Formula	Space group	Case	Theory	Remark	Result	measured
monoclinic Na<sub>3</sub>Zn<sub>2</sub>SbO<sub>6</sub>	C2/m	-	r2SCAN	-	density 5.21 g/cm³; energy above competing phases -14 meV/atom; cohesive energy 3.93 eV/atom	-
(100) tetragonal Li<sub>3</sub>Pd<sub>4</sub>Sb surface	I4/mmm	-	r2SCAN	-	surface energy 1.0 J/m²	-
monoclinic HfZr<sub>5</sub>C<sub>4</sub>	C2/m	-	r2SCAN	-	energy of formation -0.8 eV per atom	-
tetragonal cesium tetrachloromanganate(II)	I4/mmm	-	r²SCAN+DMFT at 600 K with no U on the anions	-	photon energy at which an insulator's absorption reaches 5 per μm by DMFT 5.2 eV; solar absorptance of an insulator's 200 nm film by DMFT 0.00 %; absorption coefficient at 633 nm by DMFT 0.0 per μm; reflectance at 633 nm by DMFT 8 %; gap of the paramagnet in DMFT's optics 3.9 eV	-
tetragonal Y<sub>2</sub>BC<sub>2</sub>	I4/mmm	-	r2SCAN	-	phonon-limited resistivity at 300 K along the best direction 15.36 μΩ cm	-
orthorhombic Zr<sub>3</sub>RhO	Pnma	spin polarisation off	r2SCAN	-	energy of formation -1.5 eV per atom	-
beta-tin monosulfide	-	-	HSE06 with spin-orbit coupling	-	calculated band gap 0.6 eV	SnS (orthorhombic, Pnma): band gap = 1.08 eV (single crystal, 300 K, indirect, optical absorption)
monoclinic Hf<sub>2</sub>Mo<sub>2</sub>C<sub>3</sub>	C2/m	-	the Boltzmann equation for a metal (on r²SCAN's electron-phonon coupling, with PBEsol's spin-orbit correction)	-	mean free path of electrons at 300 K in r2SCAN, with any correction for spin-orbit coupling 5.9 nm; phonon-limited resistivity at 300 K 28.46 μΩ cm; resistivity at 300 K of a square wire 8 nm wide in r2SCAN, with any correction for spin-orbit coupling 45.4 μΩ cm; Drude lifetime of the electrons at 300 K in r2SCAN, with any correction for spin-orbit coupling 10.1 fs; ratio of the highest to the lowest resistivity by direction in r2SCAN, with any correction for spin-orbit coupling 2.20; phonon-limited resistivity at 300 K along the best direction in r2SCAN, with any correction for spin-orbit coupling 20.96 μΩ cm	-
monoclinic CaLaC	C2/m	-	r2SCAN	-	energy of formation -0.2 eV per atom	-
CaZnS2	Pmn21	-	r²SCAN+rVV10	-	energy of formation -1.6 eV per atom	-
Sr2Hf7O16	R-3	element: O, site: O4	the Bethe-Salpeter equation for an X-ray absorption spectrum (on r²SCAN's bands)	at one of O's 4 sites	cross-section at the first peak of the O K edge by the Bethe-Salpeter equation 1.63 Mb	-
rhombohedral LaAgO<sub>2</sub>	R-3m	-	Boltzmann equation in r²SCAN	-	share of the lattice thermal conductivity that is tunnelling between modes at 300 K by the Boltzmann equation in r2SCAN 1.37 %; ratio of the best direction's lattice thermal conductivity to the worst's at 300 K by the Boltzmann equation in r2SCAN 1.20; lattice thermal conductivity in its worst direction at 300 K by the Boltzmann equation in r2SCAN 7.70 W/(m K); mean width of the phonons, as a share of their frequency, in r2SCAN at 300 K 2.7 %; mean lattice thermal conductivity in r2SCAN at 300 K 8.21 W/(m K)	-